Computed values

SiO2 on the {0001} faces of 4H-SiC (structural model 2), mean line of the regular C atoms inside the 4H-SiC in a stack / PBEsol on HSE06 geometries (remark: one small model of the interface) / σ of the initial-state C 1s core-level shifts over atoms: 0.08 eV